Q: What does r2SCAN meta-GGA give for TbNi2P2 in I4/mmm?
A: The energy of formation is -1.11 eV/atom.

Task: estimate the r2SCAN meta-GGA result for lithium magnesium tantalum oxide (LiMgTa₄O₁₂) in Cmmm, no. 65.
Answer: calculated band gap 0.00 eV

Q: What does our DFT code (r2SCAN) give for aluminum-doped 4H-SiC with a doping concentration of 10^19 cm⁻³, grown at 1700 °C, an anion share of 1 and a hydrogen pressure of 10^0 bar (remark: hydrogen from H2 or its compound with the anion, whichever gives it the lower chemical potential)?
A: The log10 of the holes per cm³ is 18.25, the acceptor level is 0.160 eV, the log10 of the solubility per cm³ is 20.18 and the supersaturation is -0.900 eV.

Q: What does r2SCAN meta-GGA give for lutetium manganese silicide (LuMn₂Si₂) in I4/mmm, no. 139?
A: The energy of formation is -0.61 eV/atom.

Task: estimate the HSE06+D3 result for barium cadmium iodide (BaCdI₄) in C2/c, no. 15.
Answer: calculated least direct gap 3.70 eV, density 5.30 g/cm³ and energy above competing phases 35 meV/atom

Q: What does a learned potential, on slabs that it relaxed and DFT didn't give for LiSiS in P-3m1, no. 164?
A: The mean surface energy of the equilibrium shape, from slabs that a learned potential relaxed and DFT didn't is 0.48 J/m², the share of the equilibrium shape on its main form of face, from slabs that a learned potential relaxed and DFT didn't is 63 %, the flatness of the equilibrium shape, from slabs that a learned potential relaxed and DFT didn't is 3.11, the elongation of the equilibrium shape, from slabs that a learned potential relaxed and DFT didn't is 1 and the sphericity of the equilibrium shape, from slabs that a learned potential relaxed and DFT didn't is 0.73.

Q: What does HSE06 hybrid DFT give for BaZnSbF in P4/nmm, no. 129?
A: The calculated least direct gap is 0.11 eV.

Task: estimate the HSE06 hybrid DFT result for Na₂Ge₄O₉ in C2, no. 5.
Answer: calculated least direct gap 4.73 eV

Q: What does DFT (PBEsol) give for strontium palladium boride (Sr₂Pd₆B) in Fm-3m, no. 225?
A: The volume is 16.5 Å³/atom.

Q: What does VASP (PBEsol with hybrid band edges) give for WSe2, doped with 10^19.6 cm⁻³ Nb, grown at 1050 °C with anion share 0.7 (remark: in holes, at the solubility limit)?
A: The log10 of the doping limit per cm³ is 20.82.

Q: What does HSE06 hybrid DFT give for rubidium potassium sulfide (RbK₃S₄) in P-3m1, no. 164?
A: The calculated least direct gap is 2.66 eV.

Task: estimate the VASP (PBEsol) result for B-segregated Σ5(210) grain boundary in Co (two solute atoms).
Answer: boundary energy -0.566 J/m², segregation energy -1.75 eV per solute and boundary expansion 0.475 Å